DFT results

- tetragonal (P42/nmc) ZrO2 with Ca on 6.25% of the cation sites and compensating vacancies on 3.12% of the O sites, clamped to the polar phase's (111) plane at 0% biaxial strain, in its own lowest orientation, one quasi-random Zr30Ca2O62 cell: DFT-r2SCAN (remark: not checked against measurements; the tetragonal cell is distorted, and is tetragonal only on average) direction-averaged optical permittivity 4.92
- amorphous SiO<sub>2</sub> on an amorphous InGaZnO<sub>4</sub> substrate, Zn atom (bonded to 4 O at 1.92 to 2.08 Å; 4.5 Å from the defect's centre; 1.4 Å into the amorphous SiO2 from the interface) at an O vacancy with added N (charge +5; 2.1 Å into the amorphous InGaZnO4 from the interface) in a stack: HSE06 ΔSCF (remark: atoms' shifts narrowly missed their lab check; one small model of the interface; includes a wider rearrangement of the stack; an unsure alignment; atoms move off their sites; the passivant doesn't stay bonded at the defect; includes this model's interface dipole) ΔE<sub>B</sub>(Zn 2p) referenced to the average line position inside the a-InGaZnO<sub>4</sub> layer without the defect 1.84 eV
- a-In–Ga–Zn–O with cation ratio In:Ga:Zn = 2:1:3, H on metal at an O vacancy holding one H (charge +1): DFT-r2SCAN (remark: such values missed their lab check, which had only other elements; a learned potential made the glass; some sites include a lasting rearrangement of the glass) ²H quadrupole coupling constant magnitude C_Q averaged over the 6 sites where the ²H bonds to 1 In and 1 Zn 0.050 MHz
- cleavage of SiH<sub>3</sub>N(C(CH<sub>3</sub>)(NCH(CH<sub>3</sub>)<sub>2</sub>))(CH(CH<sub>3</sub>)<sub>2</sub>)* into N,N'-diisopropylacetamidinate (iPr-amd*) and SiH<sub>3</sub>* on Ni/Si-terminated NiSi(010) in the b < a < c setting, iPr-amd: N,N'-diisopropylacetamidinate: rev-vdW-DF2 (remark: the surface itself rearranges; the barrier may be too low, as DFT didn't follow the whole path) N-Si bond length in the transition state (breaking bond) 2.51 Å, rigid-slab imaginary frequency at the first-order saddle point, given as a positive number 109 cm^-1, q<sub>Bader</sub>(ads) at the TS -0.55 e, zero-point energy correction to the forward activation energy -0.07 eV